Calculated properties

solid Gd(C9H15O2)3(phen) (C9H15O2 has SMILES CC(C)C(=O)C=C([O-])C(C)C), molecular crystal, space group P21/c, 4 formula units per primitive cell, hypothetical packing copied from the Dy analogue
functional: rev-vdW-DF2
remark: this method missed its lab check on differences between like compounds; this functional's sublimation energies depend on the pseudopotentials
sublimation energy excluding zero-point and thermal contributions: 199.1 kJ mol⁻¹
latent heat of sublimation at 298 K, estimated by subtracting 2RT from the static energy: 194.2 kJ mol⁻¹
crystal dissociation energy into unrelaxed monomers: 223.0 kJ mol⁻¹
monomer relaxation energy E(optimized) − E(crystal geometry): -23.8 kJ mol⁻¹

solid Fe(C13H9)(C5H5) (C13H9 has SMILES c1ccc2c(c1)cc1cccc[c-]12), molecular crystal, space group Cmc21, 2 formula units per primitive cell
functional: rev-vdW-DF2
remark: this method missed its lab check on differences between like compounds; this functional's sublimation energies depend on the pseudopotentials
sublimation energy excluding zero-point and thermal contributions: 110.6 kJ mol⁻¹
enthalpy of sublimation at 298 K: 104.9 kJ mol⁻¹
crystal dissociation energy into unrelaxed monomers: 112.0 kJ mol⁻¹
monomer relaxation energy E(optimized) − E(crystal geometry): -1.4 kJ mol⁻¹